Calculated properties

CaHf(AsO4)2 (space group C2/m, no. 12) by the Bethe-Salpeter equation (on r2SCAN's bands, from G0W0's gap) → calculated photon energy of the first bright exciton (counted from G0W0's gap) 5.85 eV
SmI3·9H2O (space group Pmmn, no. 59) by the Bethe-Salpeter equation (on r2SCAN's bands, from G0W0's gap) (remark: 4f levels left out) → calculated photon energy of the first bright exciton (counted from G0W0's gap) 6.20 eV
AuSeO3 (space group P-1, no. 2) by the Bethe-Salpeter equation (on r2SCAN's bands, from G0W0's gap) → calculated photon energy of the first bright exciton (counted from G0W0's gap) 2.91 eV
tetragonal perovskite barium titanium oxide by the Bethe-Salpeter equation (on r2SCAN's bands, from G0W0's gap) → calculated photon energy of the first bright exciton (counted from G0W0's gap) 3.62 eV
ZnWO4 (space group P2/c) by the Bethe-Salpeter equation (on r2SCAN's bands, from G0W0's gap) → calculated photon energy of the first bright exciton (counted from G0W0's gap) 4.03 eV
Li2(OH)I (space group Pnma) by the Bethe-Salpeter equation (on r2SCAN's bands, from G0W0's gap) → calculated photon energy of the first bright exciton (counted from G0W0's gap) 6.24 eV
Hf3SiO8 (space group I-42m, no. 121), gap: G0W0 by the Bethe-Salpeter equation (on r2SCAN's bands, from G0W0's gap) → calculated photon energy of the first bright exciton (counted from G0W0's gap) 6.64 eV
monoclinic gallia, gap: G0W0 by the Bethe-Salpeter equation (on r2SCAN's bands, from G0W0's gap) → calculated photon energy of the first bright exciton (counted from G0W0's gap) 4.68 eV
cubic SrTiO3 (space group Pm-3m) by the Bethe-Salpeter equation (on r2SCAN's bands, from G0W0's gap) → calculated photon energy of the first bright exciton (counted from G0W0's gap) 3.81 eV
rock-salt SrO (space group Fm-3m) by the Bethe-Salpeter equation (on r2SCAN's bands, from G0W0's gap) → calculated photon energy of the first bright exciton (counted from G0W0's gap) 5.23 eV
Na5AsSe4Br2 (space group Amm2, no. 38), gap: G0W0 by the Bethe-Salpeter equation (on r2SCAN's bands, from G0W0's gap) → calculated photon energy of the first bright exciton (counted from G0W0's gap) 3.05 eV
(C5H6N5)2Cl2·H2O (space group P2/c) by the Bethe-Salpeter equation (on r2SCAN's bands, from G0W0's gap) → calculated photon energy of the first bright exciton (counted from G0W0's gap) 4.48 eV